Calculated properties

At the r²SCAN+U level, MnIn2TiO6 (R3) shows a per-axis rms displacement of Mn atoms from equilibrium at 298 K of 0.078 Å, a per-axis rms displacement of In atoms from equilibrium at 298 K of 0.068 Å, a per-axis rms displacement of Ti atoms from equilibrium at 298 K of 0.066 Å and a per-axis rms displacement of O atoms from equilibrium at 298 K of 0.078 Å.
According to DFT-r2SCAN, FeP4 (C2221) (at 600 K) has a cubic anharmonic force as a percentage of the harmonic force at classical thermal displacements of 17, a percentage of the inverse lifetime of heat-carrying phonons due to four-phonon collisions of 7 and a percentage of κ$_{lat}$ carried by phonon coherences of 1.
According to DFT-r2SCAN, M-LiTa$_{3}$O$_{8}$ (at 300 K) has a frequency at which the normalised accumulated lattice thermal conductivity reaches 50% of 52 cm⁻¹ and a frequency at which the normalised accumulated lattice thermal conductivity reaches 90% of 167 cm⁻¹.
At the r²SCAN+rVV10 level, Ba$_{2}$AlGeP (P2$_{1}$/m, no. 11) (at 300 K) shows a frequency at which the normalised accumulated lattice thermal conductivity reaches 50% of 36 cm⁻¹ and a frequency at which the normalised accumulated lattice thermal conductivity reaches 90% of 103 cm⁻¹.
According to HSE06 with spin–orbit coupling, electrons as charge carriers in Ag$_{2}$MoO$_{4}$ (Fd$\bar{3}$m, no. 227) has a peak thermoelectric power factor per relaxation time at 300 K of 11 ×10¹⁰ W/(m K² s), a peak thermoelectric power factor per relaxation time at 600 K of 21 ×10¹⁰ W/(m K² s) and a peak thermoelectric power factor per relaxation time at 900 K of 29 ×10¹⁰ W/(m K² s).
At the r²SCAN with spin–orbit coupling level, Cu2AuSbS4 (I-42m) (remark: The undoped crystal's own electrons and holes change the coefficient by 10 μV/K or more up to 10²⁰ per cm³ at 300 K, up to 10²⁰ at 600 K and up to 10²¹ at 900 K, and the second set's often at heavier doping and lower temperature too. Those values hang on the overlap, and on giving electrons and holes the same relaxation time. r2SCAN can close a real gap. HSE06 gives these bands a gap of 0.34 eV) shows a S$_{a}$ (undoped, 300 K) of -4 uV/K, a S$_{a}$ (undoped, 600 K) of -3 uV/K, a S$_{a}$ (undoped, 900 K) of 11 uV/K, a Seebeck coefficient S$_{c}$ of the undoped material at 300 K of 13 uV/K, a Seebeck coefficient S$_{c}$ of the undoped material at 600 K of 29 uV/K and a Seebeck coefficient S$_{c}$ of the undoped material at 900 K of 54 uV/K.
According to DFT-r2SCAN, Ag$_{3}$Sb (Pmmn, no. 59) (remark: without LO-TO splitting) has a highest phonon wavenumber at q = 0 (without LO–TO splitting) of 135 cm⁻¹.
According to DFT-HSE06, the Ba 3d5/2 XPS peak of BaMn$_{2}$(P$_{2}$O$_{7}$)$_{2}$ (P$\bar{1}$, no. 2) has a BE relative to the VBM of 774.01 eV.
According to DFT-r2SCAN, Nb$_{3}$Au$_{2}$ (I4/mmm, no. 139) has a Δ$_{SC}$ of 0.16 meV, a relative width of the superconducting gap distribution of 75 %, a London length λ$_{L}$ of 56 nm, a superconducting coherence length of 380 nm, a γ (with electron-phonon mass enhancement) of 12 mJ/(K² mol of formula units) and a D(E$_{F}$) including both spins of 0.66 per eV per atom.
At the DFT-r2SCAN level, Ca$_{3}$Pd$_{4}$Ge$_{4}$ (Immm, no. 71) shows a maximum phonon frequency of 260 cm⁻¹, a phonon band centre of 141 cm⁻¹, a Debye temperature from the mean lattice vibrational frequency of 270 K, a maximum phonon gap width Δω$_{max}$ of 9 cm⁻¹, a ZPE of 26.2 meV atom⁻¹ and a gravimetric heat capacity at constant volume (298 K) of 0.314 J g⁻¹ K⁻¹.
At the r²SCAN+U level, AgMnPdO4 (Imma) shows an average on-site IFC (Ag) of 85 N/m, an average on-site IFC (Mn) of 268 N/m, an average on-site IFC (Pd) of 528 N/m and an average on-site IFC (O) of 197 N/m.
In experiments on SrRuO3 (orthorhombic), the saturation moment per atom is 0.28 μB (low temperature). According to DFT-r2SCAN, SrRuO3 (P21/m) has a net magnetic moment μ of 0.00 μB/atom.
At the DFT-r2SCAN level, C2HN3 (Cmc21) shows an average on-site IFC (C) of 673 N/m, an average on-site IFC (H) of 255 N/m and an average on-site IFC (N) of 660 N/m.
At the HSE06 with spin–orbit coupling level, hole carriers in ordered Cs$_{0.4}$Li$_{0.6}$I (C2/m, no. 12) shows a thermopower at 300 K for a doping level of 1e+18 cm⁻³ of 509 uV/K, a thermopower at 300 K for a doping level of 1e+19 cm⁻³ of 314 uV/K, a thermopower at 300 K for a doping level of 1e+20 cm⁻³ of 142 uV/K and a thermopower at 300 K for a doping level of 1e+21 cm⁻³ of 41 uV/K.
At the HSE06 with spin–orbit coupling level, electrons as charge carriers in LiSrSb (Pnma, no. 62) shows a peak thermoelectric power factor per relaxation time at 300 K of 9.5 ×10¹⁰ W/(m K² s), a peak thermoelectric power factor per relaxation time at 600 K of 29 ×10¹⁰ W/(m K² s) and a peak thermoelectric power factor per relaxation time at 900 K of 50 ×10¹⁰ W/(m K² s).
According to r²SCAN+U, LiCrMo$_{2}$O$_{8}$ (P$\bar{1}$, no. 2) (at 300 K) has a phonon thermal conductivity of 1.8 W m-1 K-1, an isotopically pure κ$_{ph}$ of 1.8 W m-1 K-1, a lattice thermal conductivity κ$_{L}$ for 100 nm grains of 1.6 W m-1 K-1, a lattice component of thermal diffusivity of 0.78 mm²/s, an isochoric heat capacity Cv of 2.33 MJ/(m³ K) and an anharmonic phonon linewidth as a percentage of phonon frequency (weighted by heat capacity) of 4.5.